First-principles data

Ru(0001) slab with an ordered (2×2) overlayer of O adatoms in threefold hcp positions (¼ monolayer), C atom (bonded to N and 3 C) of intact adsorbed tBuNH2, 0.99 nm⁻² coverage
functional: r2SCAN ΔSCF on r2SCAN+rVV10 geometries
remark: not checked against measurements
initial-state part of the C 1s shift (relative to C bonded to N and 3 C in gaseous tBuNH2, after adding the adsorbate-free surface's work function): 1.62 eV

pristine TiN(100), C atom (bonded to 3 H and C) of intact adsorbed SiMe3(OEt), 0.86 nm⁻² coverage
functional: r2SCAN ΔSCF on r2SCAN+rVV10 geometries
remark: not checked against measurements
initial-state part of the C 1s shift (relative to C bonded to 3 H and C in gaseous SiMe3(OEt), after adding the adsorbate-free surface's work function): 0.72 eV